First-principles data

When ZrHfO4 [P-1, #2] is calculated with r²SCAN, the magnetic moment is 0.00 μB/atom.
We ran r2SCAN+rVV10 on Hf2Ba3K2O5ClF5 [P4/nmm, #129] and found that its magnetic moment is 0.00 μB/atom.